Q: What does r2SCAN on r2SCAN+rVV10 geometries give for Sr in place of Hf paired with a vacancy of O at the 180° domain wall on (010) in polar orthorhombic (Pca21) HfO2 (with the tetragonal pattern reversed and the polar layers in register, which is locally Pbca, charge 0, defect at (0, 0, 0) and (0.25, -0.25, -0.25) of the non-polar parent's cell, 3-fold O site, one defect per 53 Å² of wall, wall moving with oxygen crossing the cation plane) (remark: not checked against measurements)?
A: The E_b of the pristine domain wall (same wall area) is 0.856 eV.

Task: estimate the PBEsol on r2SCAN+rVV10 geometries result for Be_Al substitutional defect at the 180° DW on (11-20) in wz-AlN (armchair inversion domain boundary, defect charge state -1, one defect per 107 Å² of wall area, wall kept planar as it moves) (remark: not checked against measurements).
Answer: E_b of the pristine domain wall (same wall area) 1.873 eV

Task: estimate the HSE06 on r2SCAN+rVV10 geometries result for Nb-for-Zr substitution at the (010)-plane 180° ferroelectric domain wall in o-phase (Pca2_1) ZrO2 (defect of charge +1 at (0, 0, 0) in paraelectric parent coordinates, one per 54 Å² of Pbca-like wall, tetragonal pattern inverted, polar layers unshifted, oxygen traversing the cation plane as the wall advances) (remark: not checked against measurements).
Answer: E_b of the pristine domain wall (same wall area) 0.768 eV

Task: estimate the r2SCAN on r2SCAN+rVV10 geometries result for an Al_Hf–V_O pair at the 180° domain wall lying in the (010) plane of the polar o-phase (Pca2₁) of Hf0.5Zr0.5O2 (tetragonal motif retained, polar layers lined up, [001] layered cation order, net defect charge +1 e, frac. coords (0, 0, 0) and (-0.25, -0.25, 0.25) in the nonpolar parent, O site (CN 3), 53 Å² of DW per defect, DW migration via O displacement within its own cation tetrahedron) (remark: not checked against measurements).
Answer: E_b of the pristine domain wall (same wall area) 0.158 eV

Q: What does LDA on r2SCAN+rVV10 geometries give for Gd-for-Hf substitution at the (100)-plane 180° ferroelectric domain wall in o-phase (Pca2_1) Hf0.5Zr0.5O2 (with the tetragonal pattern reversed and the polar layers in register, cations ordered in planes that alternate along c, charge -1, defect at (0, 0, 0) of the non-polar parent's cell, one defect per 51 Å² of wall, wall moving with oxygen crossing the cation plane) (remark: not checked against measurements)?
A: The E_b of the pristine domain wall (same wall area) is 0.138 eV.

Task: estimate the r2SCAN on r2SCAN+rVV10 geometries result for the Y_Hf–V_O defect pair at a 90° head-to-tail domain wall on the (011) plane of ferroelectric Hf0.5Zr0.5O2 (Pca21) (a twin that exchanges b and c, by the operation (a,c,b), cations ordered in planes that alternate along a, charge +1, defect at (0, 0, 0) and (0.25, -0.25, -0.25) of the non-polar parent's cell, 3-fold O site, one defect per 75 Å² of wall, wall moving with oxygen staying in its cation tetrahedron) (remark: not checked against measurements).
Answer: E_b of the pristine domain wall (same wall area) 0.054 eV

Task: estimate the PBEsol on r2SCAN+rVV10 geometries result for Mg_Al substitutional defect at the 180° DW on (11-20) in wz-AlN (armchair inversion domain boundary, defect charge state -1, one defect per 107 Å² of wall area, wall kept planar as it moves) (remark: not checked against measurements).
Answer: E_b of the pristine domain wall (same wall area) 1.873 eV

Q: What does PBEsol on r2SCAN+rVV10 geometries give for substitutional Sc on the Ti site at the (101)-oriented head-to-tail 90° domain wall of tetragonal PbTiO3 (charge state -1, defect at fractional coordinates (0.5, 0.5, 0.5) of the nonpolar parent cell, one defect per 89 Å² of domain wall) (remark: not checked against measurements; a lower bound)?
A: The E_b of the pristine domain wall (same wall area) is 0.047 eV.

Task: estimate the r2SCAN on r2SCAN+rVV10 geometries result for Y-for-Hf substitution at the (100)-plane 180° ferroelectric domain wall in o-phase (Pca2_1) HfO2 (defect at (0, 0, 0) of the nonpolar prototype cell, charge state -1, one per 51 Å² of a wall that preserves the tetragonal pattern and polar-layer registry and moves with each O staying in its cation tetrahedron) (remark: not checked against measurements; depends on the cell's width).
Answer: E_b of the pristine domain wall (same wall area) 0.321 eV

Q: What does r2SCAN on r2SCAN+rVV10 geometries give for V_Pb at a (100) 180° domain wall in tetragonal PbTiO3 (epitaxially strained to SrTiO3 (a and b fixed), charge state q = -2, defect at fractional coordinates (0, 0, 0) of the non-polar parent cell, one defect per 65 Å² of wall, planar wall motion) (remark: not checked against measurements)?
A: The E_b of the pristine domain wall (same wall area) is 0.331 eV.

Task: estimate the HSE06 on r2SCAN+rVV10 geometries result for Gd-for-Hf substitution at the (100)-plane 180° ferroelectric domain wall in o-phase (Pca2_1) HfO2 (defect at (0, 0, 0) of the nonpolar prototype cell, charge state -1, one per 51 Å² of a wall that preserves the tetragonal pattern and polar-layer registry and moves with each O staying in its cation tetrahedron) (remark: not checked against measurements; depends on the cell's width).
Answer: E_b of the pristine domain wall (same wall area) 0.337 eV

Task: estimate the r2SCAN on r2SCAN+rVV10 geometries result for Ta-for-Hf substitution at the (010)-plane 180° ferroelectric domain wall in o-phase (Pca2_1) Hf0.5Zr0.5O2 (wall preserving the tetragonal pattern and polar-layer registry, alternating cation layers stacked along c, defect of charge +1 at (0, 0, 0) in the nonpolar parent cell, one per 53 Å² of wall, oxygen shifting only within its metal tetrahedron as the wall advances) (remark: not checked against measurements).
Answer: E_b of the pristine domain wall (same wall area) 0.158 eV

Task: estimate the LDA on r2SCAN+rVV10 geometries result for O_N substitutional defect at the 180° DW on (21-30) in wz-GaN (IDB*, kink density 1 per 2.5 cells, wall displacement via kink migration, charge +1, wall coverage one defect per 87 Å²) (remark: not checked against measurements).
Answer: E_b of the pristine domain wall (same wall area) 1.146 eV

Q: What does r2SCAN+rVV10 give for Al-for-Hf substitution at the (010)-plane 180° ferroelectric domain wall in o-phase (Pca2_1) HfO2 (defect at (0, 0, 0) of the nonpolar prototype cell, charge state -1, one per 53 Å² of a wall that preserves the tetragonal pattern and polar-layer registry and moves with each O staying in its cation tetrahedron) (remark: not checked against measurements)?
A: The E_b of the pristine domain wall (same wall area) is 0.264 eV.

Q: What does r2SCAN+rVV10 give for Ta in place of Al at the 180° domain wall on (21-30) in wurtzite AlN (an IDB* with a kink every 2½ cells, whose step moves those kinks, charge +2, one defect per 82 Å² of wall) (remark: not checked against measurements)?
A: The E_b of the pristine domain wall (same wall area) is 1.025 eV.

Task: estimate the r2SCAN on r2SCAN+rVV10 geometries result for polar orthorhombic Pca2₁ HfO2 with an O vacancy at the 180° domain wall on (100) (same tetragonal distortion in both domains, no polar-layer offset, q = 0, defect at nonpolar parent coordinates (0.25, 0.75, 0.25), 3-coordinate O site, 51 Å² of DW per defect, DW motion without O leaving its cation tetrahedron) (remark: not checked against measurements; depends on the cell's width).
Answer: E_b of the pristine domain wall (same wall area) 0.321 eV